Simulation summary

a-SiO₂ with 4.1 surface OH sites per nm², band of the O-H stretch of weakly hydrogen-bonded OH bonded to Si (one mode per cell) at the reacting site before the step O-H* + O-Ru(C5H5)* → (O)2Ru* + CpH (earlier: RuCp2 binds at O-H and loses Cp as CpH), in-plane cell area of 1.5 nm² | rev-vdW-DF2 (remark: one small patch, and a learned potential made the glass) | mean internuclear distance r of the bonds taking part in the stretch: 0.975 angstrom